Crystal  Symmetry  Functional  Mean atomic volume [Å³/atom]
trigonal AlPSiS  #156  PET-MAD-S 1.6+D3(BJ) (machine-learned potential)  21.0